Au$_4$ZnGe (gold zinc germanide) (space group Fddd, #70), (100)-oriented surface, 9.4-Å-thick slab; LDA (remark: doubtful); density of states within about 0.2 eV of the Fermi level 0.279 states/eV per atom